At the r²SCAN+rVV10 level, a shorted capacitor of wurtzite Al0.67Sc0.33N (0001) between Pt(111) electrodes (8 cation planes thick, ordered alloy with zigzag chains of the rarer cation, fcc Pt strained to fit the film, abrupt single-domain model, with Al in place of the metal of the electrode's first plane at its top interface, polarized toward the top interface) (remark: not checked against measurements; an electrode reconstructed) shows a shift of the top interface's electron barrier from the unmodified interface's of -0.84 eV.